Formula & Symmetry & Theory & Volume [Å³ per atom] \\
\hline
CdMg$_2$O$_3$ & P3m1 & MACE-MPA-0 (machine-learned potential) & 13.7 \\